- Mg2InSbTe2 (11-20) [R3m, no. 160]: r2SCAN+rVV10 valence band maximum below the vacuum level 5.22 eV
- Sb2Te [C2/m, no. 12]: rev-vdW-DF2 magnetic moment per atom 0.00 μB per atom
- ScIr3B4 [P6_3/m, no. 176]: DFT-r2SCAN ΔE_f -0.63 eV per atom
- Ba2Pt5Au [P2/m, no. 10]: DFT-r2SCAN ΔE_f -0.67 eV per atom
- Ag2HgSiSe3S [Cm, no. 8]: r2SCAN+rVV10 with independent particles and HSE06's gap, where absorption reaches 1 per μm (remark: by direct transitions alone, 0.14 eV above the indirect gap) threshold energy hν for an absorption coefficient of 1 per micron 1.36 eV
- TlIn2Pb [P4/mmm, no. 123]: r2SCAN+rVV10 cell volume per atom 27.9 Å³/atom
- HfTiVO6 [P4_2nm, no. 102]: r2SCAN+U (remark: the magnetic order is undecided) largest local moment 0.82 Bohr magnetons, saturation magnetic polarisation J_s 0.12 T, energy change from FM to the most stable non-FM ordering 0.0 meV per magnetic atom
- LiAgCu2O4 [C2/m], temperature: 300: r2SCAN+U maximum directional κ_L at 300 K from the r2SCAN+U phonon Boltzmann transport equation 24.23 W m-1 K-1, directionally averaged isotopically pure lattice thermal conductivity κ_lat at 300 K from the Boltzmann transport equation with r²SCAN+U 10.19 W m-1 K-1, four-phonon contribution to the total scattering rate of heat-carrying phonons at 300 K (BTE, r2SCAN+U) 17.9 %, Λ_50 (r2SCAN+U phonon BTE, 300 K) 12.5 nm, r2SCAN+U phonon thermal conductivity in the a direction at 300 K from Boltzmann transport theory 2.75 W m-1 K-1, r2SCAN+U phonon thermal conductivity in the b direction at 300 K from the Boltzmann transport equation 24.23 W m-1 K-1
- K2InGaSn4 (101) [P2_1, no. 4]: r2SCAN+rVV10 γ_surf 0.53 J/m²
- perovskite SmScO3 (120): DFT-r2SCAN γ_surf 1.64 J/m²
- Ta8O (112) [I4/mmm, no. 139]: DFT-r2SCAN γ_surf 2.79 J/m²
- LiAl3Si6 [Cmmm, no. 65]: time-dependent r2SCAN main EELS peak energy (TDDFT) 16.3 eV
- Zn7O6S [R3, no. 146]: an optimally tuned hybrid (PBE-based, with a spin-orbit correction) offset of the lowest direct gap above the band gap, calculated with the optimally tuned hybrid 0.00 eV
- Li4La3Pt4 [Immm, no. 71]: DFT-r2SCAN ΔE_f -0.84 eV per atom
- LiBe5NOF12 [P1, no. 1]: DFT-HSE06 calculated band gap E_g 4.64 eV
- Nb5Si3 [I4/mcm, no. 140]: DFT-r2SCAN crystallographic density D_x 7.07 g/cm³, ΔE vs. competing phases -61 meV per atom, cohesive energy of the solid 6.51 eV per atom, DOS(E_F) 0.37 per eV per atom [observed: density = 7.11 g/cm³ (α, Cr5B3 type)]
- CsHgGaTe3 [C2/c, no. 15]: r2SCAN+rVV10 calculated band gap E_g 1.27 eV
- CuAlS2 (010) [Pmc2_1, no. 26]: DFT-r2SCAN γ_surf 0.26 J/m²
- CsZnBi2 [I4/mmm, no. 139]: DFT-r2SCAN ΔE_f -0.25 eV per atom
- NaScS2 [R-3m, no. 166], temperature: 300, grain: 20: r2SCAN+rVV10 lattice thermal conductivity κ_L in the c direction at 300 K from the phonon BTE with the r2SCAN functional 3.81 W m-1 K-1
- MgAl2Ta2O9 [Cc, no. 9]: DFT-r2SCAN magnetic moment per atom 0.00 μB per atom
- TaC (10-12) [P6_3/mmc, no. 194]: DFT-r2SCAN work function φ 3.68 eV [observed: TaC (Fm-3m): work function = 3.7 eV (vacuum work function)]
- NiGeS [Pca2_1, no. 29]: r2SCAN+rVV10 crystallographic density D_x 6.18 g/cm³, ΔE vs. competing phases 8 meV per atom, cohesive energy of the solid 4.45 eV per atom
- Ca2Sn2Te3Se [P2_1/m, no. 11]: r2SCAN+rVV10 cell volume per atom 30.6 Å³/atom